Computed values

Pd3CuTa6 (space group Amm2, orthorhombic) by EAM (force field) => incompressibility 159 GPa
VCrFeSi (space group F-43m), neutral Si-on-Cr antisite, 32-atom cell by PBEsol+DMFT => max. long-lived d moment (PM state) 0.338 μB, largest equal-time local magnetic moment of any d shell 1.865 μB
TiAl3-type Pd3Ta, Be_Pd center (site 2 of 2), 1 in 27 by HISS => mean density of states in a window of roughly ±0.4 eV centred on EF 0.260 states/eV per atom
ordered TlOCl0.5Br0.5 (space group Pmm2, orthorhombic), Se_Br center, 1 in 4 by r²SCAN+D4 => substitutional energy 1.97 eV
WNb4C2N3 (space group P3m1, trigonal), F_C center (site 1 of 2), 1 in 8 by r2SCAN meta-GGA => mean density of states in a window of roughly ±0.4 eV centred on EF 0.252 states/eV per atom
B2 AlPd (space group Pm-3m, cubic), Pt_Al center, 1 in 16 by r²SCAN+SOC (remark: doubtful) => substitutional energy 0.65 eV
IrNb(100) (space group Pmma, orthorhombic), 20.5 Å film by r2SCAN meta-GGA => mean density of states in a window of roughly ±0.2 eV centred on EF 0.651 states/eV per atom
CrAlF6 (space group P-31c), neutral Cr vacancy, 48-atom cell by DFT (PBEsol) => total magnetic moment per cell 12 μB, highest spin magnetic moment among all atomic sites 2.207 μB
Co4TaSc3 (space group P4/mmm, tetragonal), Fe_Co center (8-fold site), 1 in 16 by DFT (PBEsol) (remark: doubtful) => mean density of states in a window of roughly ±0.4 eV centred on EF 0.733 states/eV per atom, total magnetic moment per cell 5.339 μB, highest spin magnetic moment among all atomic sites 0.561 μB
Ag3ScAs2O7N (space group Cm, monoclinic), far pair by r2SCAN meta-GGA (remark: doubtful) => calculated largest energy gap near the Fermi level 0.467 eV
SrGe2 (space group R-3m, rhombohedral) by LAK (remark: doubtful: it includes the strain energy of another functional's geometry) => formation enthalpy -0.46 eV/atom
β-InSe (space group P63/mmc), Sr substituting for In, 1 in 16 by PET-OMat-S+D3(BJ) (machine-learned potential) => substitutional energy -0.61 eV
AlSc2Y (space group P4mm, tetragonal) by HSE03 => mean density of states in a window of roughly ±0.4 eV centred on EF 0.998 states/eV per atom
rock-salt HfN, Rh_Hf center, 1 in 16 by PBEsol+SOC (remark: doubtful) => mean density of states in a window of roughly ±0.4 eV centred on EF 0.401 states/eV per atom, total magnetic moment per cell 0.000 μB, highest spin magnetic moment among all atomic sites 0.000 μB
ordered Pt2Al0.5Ga0.5 (space group Pmc2_1, orthorhombic) by WC (remark: doubtful: it includes the strain energy of another functional's geometry) => formation enthalpy -0.61 eV/atom
MgP2 (space group Pna2_1, orthorhombic) by r2SCAN meta-GGA => atomic volume 23.0 Å3/atom
GaCuZr(010) (space group Pnma, orthorhombic), 8.3 Å film by HSE06 hybrid DFT => calculated band gap 0.00 eV
Ir3Ru(11-20) (space group R-3m, rhombohedral), 12.1 Å film by BLYP => WF 4.21 eV
Ni2Co5Fe(100) (space group I4/mmm, tetragonal), 6.9 Å film by HSE06 hybrid DFT (remark: doubtful: it includes the strain energy of another functional's geometry) => surface energy σ 1.87 J m-2
TaO2I (space group Cmcm, orthorhombic), 2D form, 2 layers by DFT-LDA => calculated band gap 0.56 eV
Co6WTaTi8 (space group I4/mmm, tetragonal) by DFT (PBEsol) => formation enthalpy -0.30 eV/atom
AlSc6Mg5 (space group Cmmm, orthorhombic), Sn_Mg center (next to 6 Mg and 8 Sc), 1 in 15 by DFT-LDA => mean density of states in a window of roughly ±0.4 eV centred on EF 0.968 states/eV per atom
Rb3OI (space group Pm-3m, cubic), Te_I center, 1 in 7 by DD-r²SCANH => calculated E_LUMO − E_HOMO 1.906 eV, total magnetic moment per cell 1 μB, highest spin magnetic moment among all atomic sites 0.911 μB
VMnRuCo (space group F-43m), (110) surface, 4.1 Å film by DFT-LDA (remark: doubtful) => mean density of states in a window of roughly ±0.2 eV centred on EF 1.346 states/eV per atom, electron spin polarization in an energy window around EF -7.35 %, highest spin magnetic moment among all atomic sites 3.748 μB